First-principles data

- infinite-layer YNiO2: AM05+U atomic volume 11.2 Å³ per atom